Simulation summary

## PdCuGa4 (I4/mcm)
r2SCAN results
mean interband ε2 from 800 to 2500 nm: 49

## Pd₇Bi₂ (P4₂/mnm)
r2SCAN results
mean interband ε2 from 800 to 2500 nm: 52

## LaZn₂Al₃ (P6/mmm)
r2SCAN results
mean interband ε2 from 800 to 2500 nm: 40

## CrRuZn (I4mm)
r2SCAN results
mean interband ε2 from 800 to 2500 nm: 35

## YRh4Ga3 (R-3m)
r2SCAN results
mean interband ε2 from 800 to 2500 nm: 23

## Sc₅Ni₄Ge₄Si₂ (Immm)
r2SCAN results
mean interband ε2 from 800 to 2500 nm: 26

## NiPt₂Zn₃ (P4/mmm)
r2SCAN results
mean interband ε2 from 800 to 2500 nm: 24

## Mn2CoInC (P4/mmm)
r2SCAN results
mean interband ε2 from 800 to 2500 nm: 28

## Pd5AuAs2 (Immm)
r2SCAN results
mean interband ε2 from 800 to 2500 nm: 47

## LaZn2AlGe (P4/nmm)
r2SCAN results
mean interband ε2 from 800 to 2500 nm: 36

## Ba₂Pt₆ZnB (R-3m)
r2SCAN results
mean interband ε2 from 800 to 2500 nm: 24

## Cu2Au8Sn (Cmmm)
r2SCAN results
mean interband ε2 from 800 to 2500 nm: 50